First-principles data

baddeleyite-type HfO2, C-Zr pair (C_O–Zr_Hf), charge +1, spin 1/2, on the O site with 3 Hf at a mean 2.08 Å, about C1 symmetry, nucleus: Hf with 7 O at 2.05 to 2.24 Å, 2.99 Å from the atom with the most spin / HSE06 (remark: the isotropic part lacks core polarization) / ¹⁷⁷Hf A-tensor eigenvalue of smallest magnitude: 6.23 MHz / ¹⁷⁷Hf principal hyperfine coupling constant (middle by magnitude): 6.57 MHz / hafnium-177 hyperfine interaction tensor eigenvalue farthest from zero: 9.34 MHz